First-principles data

r²SCAN run on Bi6Sr4O19 (I23) finished: maximum thickness-shear-mode (TSM) coupling coefficient k² = 6.2 %, maximum effective transverse piezoelectric coefficient e31,f = 0.59 C m⁻², maximum energy harvesting figure of merit = 2.8 GPa
r²SCAN run on SnZn2SiAs4 (I-42m) finished: maximum thickness-shear-mode (TSM) coupling coefficient k² = 0.1 %, maximum effective transverse piezoelectric coefficient e31,f = 0.10 C m⁻², maximum energy harvesting figure of merit = 0.1 GPa
r²SCAN run on GeTa2O6 (Cc) finished: maximum thickness-shear-mode (TSM) coupling coefficient k² = 3.0 %, maximum effective transverse piezoelectric coefficient e31,f = 0.57 C m⁻², maximum energy harvesting figure of merit = 1.4 GPa
r²SCAN run on AlSbO4 (I4_1md) finished: maximum thickness-shear-mode (TSM) coupling coefficient k² = 0.0 %, maximum effective transverse piezoelectric coefficient e31,f = 0.05 C m⁻², maximum energy harvesting figure of merit = 0.04 GPa
r²SCAN+U and HSE06 run on NiCo4VS8 (R3m) finished: maximum thickness-shear-mode (TSM) coupling coefficient k² = 2.7 %, maximum effective transverse piezoelectric coefficient e31,f = 0.49 C m⁻², maximum energy harvesting figure of merit = 1.8 GPa
r²SCAN and HSE06 run on In2Cu2O5 (Pna2_1) finished: maximum thickness-shear-mode (TSM) coupling coefficient k² = 0.0 %, maximum effective transverse piezoelectric coefficient e31,f = 0.09 C m⁻², maximum energy harvesting figure of merit = 0.08 GPa
r²SCAN+rVV10 and r²SCAN run on CuYTe2 (P3m1) finished: maximum thickness-shear-mode (TSM) coupling coefficient k² = 0.9 %, maximum effective transverse piezoelectric coefficient e31,f = 0.14 C m⁻², maximum energy harvesting figure of merit = 0.14 GPa
r²SCAN+rVV10 and r²SCAN run on MgBeSn2As4 (I-4) finished: maximum thickness-shear-mode (TSM) coupling coefficient k² = 0.0 %, maximum effective transverse piezoelectric coefficient e31,f = 0.07 C m⁻², maximum energy harvesting figure of merit = 0 GPa